compound, space group, functional, result
Hf2Pt2S3Se5, Cm, HSE06+D3, a 12.09 Å; unit-cell edge length b 7.317 Å; unit-cell parameter c 6.044 Å; ρ 7.691 g/cm^3; avg. NN distance r_NN 2.457 Å; β (conventional cell) 90.32 deg
Ag4Sc3Ge2, No. 157, r²SCAN, a 6.991 Å; unit-cell parameter c 3.987 Å